GaNb5 (No. 65) by r2SCAN → plasma frequency 4.59 eV, √⟨v_F²⟩ 4.02 ×10⁵ m/s, λ × ρ_0 10.2 ×10⁻¹⁶ Ω m², minimum plasma frequency 3.70 eV, ħω_p (max) 5.71 eV, ρλ along the most favorable axis 6.81 ×10⁻¹⁶ Ω m²
AlV8Ta3 (No. 156) by r2SCAN → plasma frequency 2.68 eV, √⟨v_F²⟩ 1.88 ×10⁵ m/s, λ × ρ_0 14.3 ×10⁻¹⁶ Ω m², minimum plasma frequency 1.52 eV, ħω_p (max) 3.11 eV, ρλ along the most favorable axis 11.0 ×10⁻¹⁶ Ω m²
AuRhY2 (No. 123) by r2SCAN → plasma frequency 6.21 eV, √⟨v_F²⟩ 7.55 ×10⁵ m/s, λ × ρ_0 9.75 ×10⁻¹⁶ Ω m², minimum plasma frequency 6.12 eV, ħω_p (max) 6.26 eV, ρλ along the most favorable axis 9.55 ×10⁻¹⁶ Ω m²
Co5SiB2 (I4/mcm) by r2SCAN → plasma frequency 3.52 eV, √⟨v_F²⟩ 3.54 ×10⁵ m/s, λ × ρ_0 16.7 ×10⁻¹⁶ Ω m², minimum plasma frequency 3.37 eV, ħω_p (max) 3.60 eV, ρλ along the most favorable axis 16.6 ×10⁻¹⁶ Ω m²
hexagonal WC by r2SCAN → plasma frequency 3.16 eV, √⟨v_F²⟩ 5.42 ×10⁵ m/s, λ × ρ_0 28.1 ×10⁻¹⁶ Ω m², minimum plasma frequency 3.15 eV, ħω_p (max) 3.16 eV, ρλ along the most favorable axis 26.8 ×10⁻¹⁶ Ω m²
Al4Au2Ba (No. 62) by r2SCAN → plasma frequency 3.47 eV, √⟨v_F²⟩ 5.61 ×10⁵ m/s, λ × ρ_0 25.5 ×10⁻¹⁶ Ω m², minimum plasma frequency 2.13 eV, ħω_p (max) 5.16 eV, ρλ along the most favorable axis 12.1 ×10⁻¹⁶ Ω m²
La2PdZn4Ga3 (P-4m2) by r2SCAN → plasma frequency 4.23 eV, √⟨v_F²⟩ 6.17 ×10⁵ m/s, λ × ρ_0 18.3 ×10⁻¹⁶ Ω m², minimum plasma frequency 4.13 eV, ħω_p (max) 4.29 eV, ρλ along the most favorable axis 17.6 ×10⁻¹⁶ Ω m²
GaNi6As (No. 123) by r2SCAN → plasma frequency 2.14 eV, √⟨v_F²⟩ 1.87 ×10⁵ m/s, λ × ρ_0 22.5 ×10⁻¹⁶ Ω m², minimum plasma frequency 1.96 eV, ħω_p (max) 2.22 eV, ρλ along the most favorable axis 21.0 ×10⁻¹⁶ Ω m²
Zr5NbMn6 (Immm) by r2SCAN → plasma frequency 3.15 eV, √⟨v_F²⟩ 2.90 ×10⁵ m/s, λ × ρ_0 16.3 ×10⁻¹⁶ Ω m², minimum plasma frequency 2.54 eV, ħω_p (max) 3.65 eV, ρλ along the most favorable axis 12.4 ×10⁻¹⁶ Ω m²
Ir3Rh2Y2B4 (No. 69) by r2SCAN → plasma frequency 3.06 eV, √⟨v_F²⟩ 4.20 ×10⁵ m/s, λ × ρ_0 23.9 ×10⁻¹⁶ Ω m², minimum plasma frequency 2.60 eV, ħω_p (max) 3.79 eV, ρλ along the most favorable axis 16.7 ×10⁻¹⁶ Ω m²
AlPt2CeSi (No. 129) by r2SCAN → plasma frequency 3.54 eV, √⟨v_F²⟩ 3.69 ×10⁵ m/s, λ × ρ_0 15.7 ×10⁻¹⁶ Ω m², minimum plasma frequency 2.56 eV, ħω_p (max) 3.94 eV, ρλ along the most favorable axis 12.8 ×10⁻¹⁶ Ω m²
ZnCu5BaP2 (No. 123) by r2SCAN → plasma frequency 4.50 eV, √⟨v_F²⟩ 7.85 ×10⁵ m/s, λ × ρ_0 20.0 ×10⁻¹⁶ Ω m², minimum plasma frequency 3.51 eV, ħω_p (max) 4.92 eV, ρλ along the most favorable axis 16.6 ×10⁻¹⁶ Ω m²